Within HSE12s, hematite (Fe2O3) (at 2.5 GPa) (remark: doubtful: the result may owe much to the strain of another method's geometry) is found to have a total magnetic moment per atom of 0.4 μB per atom. As measured, Fe2O3 (α (hematite), R-3c) at ambient pressure has a saturation moment per atom of 0.002 μB (in a saturating field, along perpendicular to [111], weak ferromagnetic moment of canted antiferromagnet).
tetragonal Co2YSb2 [No. 139] was studied in DFT (PBEsol), where its total magnetic moment per atom equals 0.3 μB per atom.
hexagonal GaCr3C2 [No. 194] was studied in HSE06 hybrid DFT, where its total magnetic moment per atom equals 1.2 μB per atom.
Within MVS, tetragonal FePd2Ni [No. 123] (+1% biaxial strain in the (001) plane) is found to have a total magnetic moment per atom of 1.2 μB per atom.
hexagonal VSe [No. 194] was studied in r2SCAN+SOC (remark: not the ground state), where its total magnetic moment per atom equals 1.5 μB per atom.
monoclinic Cu5AgNi2 [No. 12] (+1% uniaxial strain along [001]) was studied in r2SCAN meta-GGA, where its total magnetic moment per atom equals 0.1 μB per atom.
hexagonal Au3Cr [No. 194] (spins up-up-down-down) was studied in optB86b-vdW, where its total magnetic moment per atom equals 0.0 μB per atom.
Within LAK, cubic GaMnRh2 [No. 225] (on the lattice of Co2MnGa) is found to have a total magnetic moment per atom of 1.0 μB per atom.
orthorhombic VZr2N3 [No. 71] (+1% uniaxial strain along [100]) was studied in r2SCAN meta-GGA, where its total magnetic moment per atom equals 0.3 μB per atom.
C5H10N2NiO8 [P-1] was studied in r2SCAN+rVV10+SOC, where its total magnetic moment per atom equals 0.1 μB per atom.
monoclinic NbTa4CrC6 [No. 10] was studied in DFT-LDA, where its total magnetic moment per atom equals 0.1 μB per atom.
Within r2SCAN meta-GGA, monoclinic CrPd2Te4 [No. 12] (spins up-down-up-down) is found to have a total magnetic moment per atom of 0.0 μB per atom.
Within PBEsol+SOC, hexagonal GaAlNp [No. 191] (P6/mmm order with 20% unlike pairs) is found to have a total magnetic moment per atom of 1.0 μB per atom.
Within rev-vdW-DF2, CeHI2 [P63/mmc] is found to have a total magnetic moment per atom of 0.2 μB per atom.
tetragonal Al3Co2 [No. 139] was studied in WC, where its total magnetic moment per atom equals 0.2 μB per atom.
Within HISS, CuMoO4 [C2/c] is found to have a total magnetic moment per atom of 0.2 μB per atom.